DFT results

| crystal | space group | method | calculated band-gap energy [eV] |
|---|---|---|---|
| SrCaSe₂ | R3̄m | HSE06 | 3.0 |